First-principles data

Within HSE06 + spin-orbit coupling, conduction electrons in monoclinic YHfF₇ in P2₁ is found to have an absolute Seebeck coefficient S(T = 900 K) at doping level N = 1e+18 cm⁻³ of -755 μV/K, an absolute Seebeck coefficient S(T = 900 K) at doping level N = 1e+19 cm⁻³ of -557 μV/K, an absolute Seebeck coefficient S(T = 900 K) at doping level N = 1e+20 cm⁻³ of -359 μV/K and an absolute Seebeck coefficient S(T = 900 K) at doping level N = 1e+21 cm⁻³ of -166 μV/K.